formula	space group	theory	result
Cd$_2$TeS	P3m1, no. 156	r2SCAN+rVV10 shifted to the HSE06 gap	RI at 589 nm (polarization ⊥ c) 2.61; refractive index n$_c$ at 589 nm 2.76
ZnInON	Pca2$_1$, no. 29	r2SCAN shifted to the HSE06 gap	n (E ∥ a, λ = 589 nm) 2.41; refractive index at 589 nm for light polarized along b 2.41; refractive index n$_c$ at 589 nm 2.46